DFT results

crystal, symmetry, case, method, remark, result
AgCu2Al4, Cmmm, on the lattice of RhCu2Al4, r2SCAN meta-GGA, -, ⟨d_NN⟩ 2.488 Å; average nearest-neighbor distance at the 12-coordinate Ag site 2.673 Å
Cu₃CoSc₄, P4/mmm, -2.4% (001) biaxial strain, GGA-PBEsol, doubtful, largest on-site spin moment 0.424 μ_B; energy relative to the unstrained structure 6.945 meV atom⁻¹
GaV₂, Cmcm, -, HSE06 hybrid DFT, doubtful: it includes the strain energy of another functional's geometry, ΔH_f -0.29 eV/atom
GaIn₂Mg₃Ba₃, P6̄2m, -, HSE06 hybrid DFT, doubtful, DOS within ~0.2 eV of E_F 0.846 states/eV per atom